r²SCAN on HSE06 geometries predicts that C_{i} in alpha-quartz silicon dioxide (charge +1, spin 1/2, about C1 symmetry, nucleus: C with 1 O at 1.17 Å and 2 Si at 1.97 to 2.00 Å, part of the defect, 1.17 Å from the atom with the most spin) (remark: a lower, rearranged state exists) has a net spin on the atom (in its Voronoi cell) of 0.215 electrons.
ωB97X-D3(BJ) gives the gas-phase ligand exchange CuCl + AlH3 → CuH + AlH2Cl a Cu-H distance (new bond in the first product) of 1.49 Å, a Cu-H Mayer bond order (new bond in the first product) of 1.02, a Hirshfeld charge on the Cu in the first product of 0.20 e, a Al-Cl distance (new bond in the second product) of 2.10 Å, a Al-Cl Mayer bond order (new bond in the second product) of 1.18 and a Hirshfeld charge on the Al in the second product of 0.52 e.
r²SCAN+rVV10 predicts that sphalerite-structure AlN:(Zn,Zr) with 8.33 at.% Zn and 8.33 at.% Zr relative to all cations (fully relaxed, single Al40Zn4Zr4N48 SQS) (remark: the same calculation in HSE06 missed its lab check) has a calculated band gap (counting any defect levels) of 2.30 eV.
HISS gives interstitial H in amorphous Ga-Zn oxide (Ga:Zn = 1:1) (Fermi level at the conduction band minimum, against ½H2) (remark: a learned potential made the glass; not checked against measurements; some of its traps are shallow in r2SCAN, and may ionise in a larger cell) a standard deviation over sites of the formation energy (charge -1) of 0.36 eV.
ωB97X-D3(BJ) gives gaseous TMDSO⁺ (doublet, cation of: 1,1,3,3-tetramethyldisiloxane) a highest Hirshfeld spin population on one CH3 group of 0.65, a lowest Hirshfeld spin population on one SiH group of 0.01, a highest Hirshfeld spin population on one SiH group of 0.19 and a Hirshfeld spin population on the O atom of 0.10.
LAK ΔSCF on r²SCAN geometries gives In-Ga-Zn oxide (amorphous, 1:3:2 metal atomic ratio) (quenched structure 3, no defects) (remark: such values missed their lab check; a learned potential made the glass) a change in the mean binding-energy difference O 1s less In 3d (relative to crystalline In2O3) of 0.04 eV, a change in the mean binding-energy difference O 1s less Ga 2p (relative to crystalline β-Ga2O3) of -0.27 eV and a change in the mean binding-energy difference O 1s less Zn 2p (relative to crystalline ZnO) of -0.32 eV.
r²SCAN ΔSCF on r²SCAN+rVV10 geometries predicts that a surface In atom (bonded to 4 O, and to I of the adsorbate; 0.7 Å below the adsorbate-free surface's top heavy atom) beside reacted SiH2I2 (split into SiH2 (on O), I (on Zn) and I (on In)) on amorphous InGaZnO4 with 6.9 OH per nm² (coverage 0.86 per nm²) (remark: its lab check passed, but had no case like this; one small patch, and a learned potential made the glass; the surface is metastable, as it has a lower form; its calibration, in a metal, may not carry over; other products may be lower) has a core-level In 3d5/2 binding energy (from the vacuum level of the adsorbate-free surface, calibrated to one measured line) of 449.73 eV.
rev-vdW-DF2 predicts that the step Al(N(CH3)2)L* → AlL* + N(CH3)2* (L = N,N'-dimethylacetamidinate) on Al/Co-terminated CoAl(110) (Me-amd: N,N'-dimethylacetamidinate) (remark: this method missed its lab check) has an activation barrier from the adsorbed reactant of 0.71 eV.
harmonic transition-state theory on rev-vdW-DF2 predicts that H loss from Ta(NH2)Br3* to give Ta(NH)Br3* and H* on the N-terminated (10-11) facet of epsilon-TaN (remark: this method missed its lab check on barriers) has a log10 of the forward rate constant in s⁻¹ (200 °C) of 4.7, a log10 of the forward rate constant in s⁻¹ (300 °C) of 6.2, a log10 of the forward rate constant in s⁻¹ (400 °C) of 7.2 and a log10 of the backward rate constant in s⁻¹ (300 °C, per site at unit coverages) of -3.6.
harmonic transition-state theory on rev-vdW-DF2 gives the dissociation of adsorbed SiH3SiH2 into adsorbed SiH3 and SiH2 on Si-terminated C49 TiSi2(021) (lattice parameters a < c < b) (remark: this method missed its lab check on barriers) a log10 of the forward rate constant in s⁻¹ (200 °C) of 8.5, a log10 of the forward rate constant in s⁻¹ (300 °C) of 9.3, a log10 of the forward rate constant in s⁻¹ (400 °C) of 9.8 and a log10 of the backward rate constant in s⁻¹ (300 °C, per site at unit coverages) of 5.1.
DFT-r2SCAN gives H at the Cu/TaN coincidence phase boundary, (111) plane of Cu against the Ta-terminated (0001) plane of WC-type TaN (most stable interstitial site, one solute atom per 0.66 nm², matched at 4:3 surface cells, rotated by 30°, TaN strained by -0.6% and -0.6%) (remark: not checked against measurements; an idealized interface, with no sites tried inside the TaN) a segregation energy from an interstitial site in bulk Cu (negative if bound) of -0.62 eV.
ωB97X-D3(BJ) predicts that the transition state for gas-phase ligand exchange between Rh(CH2CHCH2)3 and AlH(CH3)2 to give RhH(CH2CHCH2)2 and Al(CH2CHCH2)(CH3)2 (reaction step 1 of 2 on the singlet potential energy surface) has a Rh-C distance (bond that the reaction breaks) of 2.29 Å, a Rh-C Mayer bond order (bond that the reaction breaks) of 1.02, a Al-H distance (bond that the reaction breaks) of 1.62 Å, a Al-H Mayer bond order (bond that the reaction breaks) of 0.75, a Rh-H distance (bond that the reaction forms) of 2.51 Å and a Rh-H Mayer bond order (bond that the reaction forms) of 0.16.
DFT-r2SCAN gives Ta at the Σ11 (113)[1-10] symmetric tilt grain boundary of fcc Rh (Rh-site substitution, d = 2.3 Å from the GB plane, GB area per solute 0.84 nm²) (remark: this method missed its lab check) a segregation energy from a substitutional site in bulk Rh (negative if bound) of 0.01 eV.
r²SCAN ΔSCF on r²SCAN+rVV10 geometries gives a surface Si atom (bonded to H, Si and Ge, and to C of the adsorbate; level with the adsorbate-free surface's top heavy atom) beside reacted hexafluorobutadiene (inserted into a surface Ge-Si bond) on Si0.5Ge0.5(100)-(2×1):H with one H per dimer atom (adsorbed at an areal density of 0.82/nm²) (remark: its lab check passed, but had no case like this; one random arrangement of the alloy; other products may be lower) a core-level Si 2p3/2 binding energy (from the vacuum level of the adsorbate-free surface, calibrated to one measured line) of 104.52 eV, a core-level Si 2p3/2 binding-energy shift (relative to the substrate's own line) of 0.57 eV, an initial-state part of the Si 2p3/2 shift (relative to the substrate's own line) of 0.10 eV and a final-state (screening) part of the Si 2p3/2 shift (relative to the substrate's own line) of 0.47 eV.
ωB97M-V//ωB97X-D3(BJ) gives gaseous CH3CFCF3 (remark: not checked against measurements) an adiabatic electron affinity of 1.31 eV.
DFT-r2SCAN predicts that an In atom (bonded to 5 O and 1 H; to 5 O without the defect; 1.97 Å from the defect) at an O vacancy holding one H (charge -1; as H on metal; the missing O was bonded to 1 In, 2 Ga and 1 Zn; nearest metals Zn at 1.8 Å, In at 2.2 Å, Ga at 2.4 Å, Ga at 3.1 Å and Zn at 3.4 Å) in In-Ga-Zn oxide (amorphous, 1:2:1 metal atomic ratio) (remark: such values missed their lab check, which had only other elements; a learned potential made the glass; it may ionize in a larger cell; metals trap two of the electrons, and in HSE06 such forms are almost never as stable as charge +1) has a quadrupole coupling C_Q of ¹¹⁵In of 207 MHz and a field-gradient asymmetry η of 0.60.
ωB97M-V/SMD//B3LYP-D4 predicts that intermediate 2 of the Si(OH)F2-NHSiH3 + HF reaction (Si–N cleavage, aqueous, silicon nitride cluster model) (3 further explicit waters, etchant at 1 mol/L, associative path; at this point: adduct) has a Si-N Wiberg bond order (bond to the leaving group) of 0.43, an intrinsic atomic orbital charge on the central Si of 2.01 e and an intrinsic atomic orbital charge on the leaving N of -0.94 e.
r²SCAN-D4//ωB97X-D3(BJ) gives the gas-phase dissociative ionization e⁻ + MeCp → C5H4 (SMILES [C]1C=CC=C1) + CH3⁺ + 2 e⁻ (parent molecule: methylcyclopentadienyl radical) (remark: not checked against measurements) a thermochemical threshold energy at 0 K of 14.36 eV.
HSE06-D3(BJ)//r²SCAN+rVV10 with a ωB97M-V cluster correction gives the etch step H2O2(g) → H2O (near the surface, with no covalent bond to it) + O (on its neighbour Si and the site's own Si), with the surface's Si-Si (the named bond) parted (the first reaction of H2O2 near the Si-Si back bond of (*Si)2SiF2; once the site has reacted with 1 HF) on Si(111), with one H on each top Si atom (1.15 nm² cell) (remark: r2SCAN+rVV10 missed its lab check on barriers; another bond may react more easily) an activation barrier (from the adsorbed state) of 0.87 eV, a transition-state energy (relative to the separated reactants) of 0.57 eV, a reverse barrier of 6.02 eV and an overall barrier (largest rise from any state to a later one) of 0.87 eV.
transition-state theory on ωB97M-V//PBE0-D3(BJ) gives the gas-phase reaction CrO2(OiPr)2 → CrO2H(OiPr) + Me2CO (remark: not checked against measurements) a log10 of the high-pressure rate constant in s⁻¹ (200 °C) of -6.4, a log10 of the high-pressure rate constant in s⁻¹ (300 °C) of -2.9 and a log10 of the high-pressure rate constant in s⁻¹ (400 °C) of -0.4.
DFT (LDA) predicts that sphalerite-structure GaN:(Ca,Si) with 16.7 at.% Ca and 16.7 at.% Si relative to all cations (fully relaxed, single Ga32Ca8Si8N48 SQS) (remark: not checked against measurements) has a lattice constant a of 4.514 Å.
PBE0-D3(BJ)/SMD//B3LYP-D4 predicts that neutral Ge–Sn bond hydrolysis in GeH3–SnH3 (GeSn cluster model) in water (+3 explicit H2O, pure H2O, direct, no adduct) (remark: this method missed its lab check; no saddle was found, so a constrained structure stands in for it; a structure keeps a stray imaginary mode) has a Gibbs energy of the first transition state relative to the separated reactants (Ge-O forms and Ge-Sn breaks, 25 °C) of 135.4 kJ/mol.
PBEsol on r²SCAN+rVV10 geometries gives a t-ZrO2 (112) slab in vacuum (P42/nmc, 8 cation layers) (Miller indices referred to a 3.6 × 3.6 × 5.2 Å cell, clean surface) (remark: not checked against measurements; it may have no barrier to the lower form; only metastable) a surface energy (mean of both faces) of 1.59 J/m², an energy relative to the bulk monoclinic (P21/c) phase of 537.5 meV per cation and a magnitude of the difference between its faces' vacuum levels of 0.02 eV.
r²SCAN+rVV10 with HSE06 band edges gives Y_{Cd} in wurtzite cadmium(II) sulfide (#186) (at the chemical-potential limit giving the lowest formation energy, Δμ(Y) = -3.72 eV, Δμ(Cd) = 0 eV (elemental references)) (remark: not checked against measurements) a formation energy with Fermi level at valence band top (charge +1) of -0.82 eV and a formation energy with Fermi level in mid gap of 0.29 eV.